Simulation summary

| Compound | System | Method | Remark | Result |
|---|---|---|---|---|
| gaseous ZrEt | name: ethylzirconium | ωB97X-D3(BJ) | a ground state's spin is unsure | center–ligand internuclear distance R(Zr–C) 2.153 Å |
| gaseous ZrMe3 | - | PBE0-D3(BJ) | - | Zr-C bond length (central atom to ligand) 2.205 Å; IAO net atomic charge on the central zirconium atom 1.16 e; Q_Bader of the central Zr 1.72 e |
| gaseous Zr(CF3)(OMe)3 | name: trimethoxo(trifluoromethyl)zirconium | ωB97X-D3(BJ) | - | center–ligand internuclear distance R(Zr–C) 2.328 Å; center–ligand internuclear distance R(Zr–O) 1.912 Å; angle subtended at Zr by C and O 105 degrees; bond angle ∠(O–Zr–O) 114 degrees |
| gaseous Zr(iPr)(OMe)3⁻ | doublet, anion of: isopropyltrimethoxozirconium | ωB97X-D3(BJ) | the ion is at best metastable | center–ligand internuclear distance R(Zr–C) 2.315 Å; shortest Zr–O bond length (central atom to ligand) 2.000 Å; largest Zr–O separation between centre and ligand 2.015 Å; θ_min(C–Zr–O) 88 degrees; θ_max(C–Zr–O) 129 degrees; θ_min(O–Zr–O) 97 degrees |
| gaseous Zr(vinyl)(NMe2)3 | - | PBE0-D3(BJ) | - | Zr-C bond length (central atom to ligand) 2.258 Å; Zr-N bond length (central atom to ligand) 2.032 Å; IAO net atomic charge on the central zirconium atom 1.35 e; Q_Bader of the central Zr 2.34 e |
| gaseous Zr(CH2Ph)Cl3 | name: (benzyl)trichlorozirconium | ωB97X-D3(BJ) | - | center–ligand internuclear distance R(Zr–C) 2.230 Å; shortest Zr–Cl bond length (central atom to ligand) 2.328 Å; largest Zr–Cl separation between centre and ligand 2.366 Å; θ_min(C–Zr–Cl) 101 degrees; θ_max(C–Zr–Cl) 129 degrees; θ_min(Cl–Zr–Cl) 106 degrees |
| gaseous Zr(nBu)(NMe2)3 | - | PBE0-D3(BJ) | - | Zr-C bond length (central atom to ligand) 2.271 Å; Zr-N bond length (central atom to ligand) 2.036 Å; IAO net atomic charge on the central zirconium atom 1.35 e; Q_Bader of the central Zr 2.32 e |
| gaseous Zr(CF3)(OMe)3⁻ | doublet, anion of: trimethoxo(trifluoromethyl)zirconium | ωB97X-D3(BJ) | - | center–ligand internuclear distance R(Zr–C) 2.400 Å; center–ligand internuclear distance R(Zr–O) 1.991 Å; θ_min(C–Zr–O) 85 degrees; θ_max(C–Zr–O) 141 degrees; θ_min(O–Zr–O) 105 degrees; largest O–Zr–O bond angle 144 degrees |
| gaseous ZrPh(OMe)3 | - | PBE0-D3(BJ) | - | Zr-C bond length (central atom to ligand) 2.247 Å; Zr-O bond length (central atom to ligand) 1.918 Å; IAO net atomic charge on the central zirconium atom 1.54 e; Q_Bader of the central Zr 2.54 e |
| gaseous Zr(iPr)Cl3 | - | PBE0-D3(BJ) | - | Zr-C bond length (central atom to ligand) 2.175 Å; Zr-Cl bond length (central atom to ligand) 2.336 Å; IAO net atomic charge on the central zirconium atom 1.30 e; Q_Bader of the central Zr 2.28 e |
| bimolecular gas-phase exchange ZrF4 + Zn(C2H5)2 → Zr(C2H5)F3 + Zn(C2H5)F | - | ωB97X-D3(BJ) | - | r(Zr–C) for the bond formed in the first product 2.19 Å; Mayer bond order of the new Zr-C bond in the first product 0.98; first product's Hirshfeld charge on zirconium 0.93 e; Zn-F bond length in the second product (bond formed by the reaction) 1.76 Å; Mayer bond order between the newly bonded Zn and F atoms in the second product 0.79; Hirshfeld atomic charge of Zn in the second reaction product 0.56 e |
| gaseous ZrMeF | name: fluoro(methyl)zirconium | ωB97X-D3(BJ) | a ground state's spin is unsure | d(Zr–C) 2.214 Å; d(Zr–F) 1.915 Å; angle subtended at Zr by C and F 123 degrees |